DFT results

Within TM, the neutral In vacancy in Sc2InAlN4 [P4/mmm] (32-atom supercell, referenced to the pure elements) (remark: doubtful: it includes the strain energy of another functional's geometry) is found to have a ΔE_f of 4.1 eV.

A neutral Ga vacancy (site 3 of 4) in Ga6P2As3Sb [Pmm2] (24-atom cell, from the pure elements) was studied in TM (remark: doubtful: it includes the strain energy of another functional's geometry), where its ΔE_f equals 3.3 eV.